{"formula": "regular Si-Si bond near the interface of SiO2 on Si(001) under 1.5% biaxial compression", "case": "1.5 Å from interface 1 into the Si, bonds to 1 O and 3 Si", "xc": "hybrid DFT (HSE06)", "remark": "one site in one model", "shortest distance across the site, Si-Si (charge state +2) [Å]": 3.05}